Q: What does PET-MAD-S 1.6 (machine-learned potential) give for Pt2Ta (Immm, no. 71) (remark: without LO-TO splitting)?
A: The top zone-centre optical mode is 166 1/cm.